{"formula": "LaY3LuP5", "sg": "Cm", "xc": "MACE-MPA-0 (machine-learned potential)", "volume [Å³/atom]": 23.4}
{"formula": "beta-molybdenum disilicide", "sg": "P6222, No. 180", "xc": "r2SCAN", "lattice constant a [Å]": 4.587, "lattice constant c [Å]": 6.579, "density [g/cm³]": 6.320, "mean distance to the nearest neighbour [Å]": 2.556, "mean distance from Si to its 10 nearest neighbours [Å]": 2.613, "measured": "a = 4.605 Å (CrSi2 type (C40), high-temperature), density = 6.29 g/cm³ (C40, hexagonal, X-ray)"}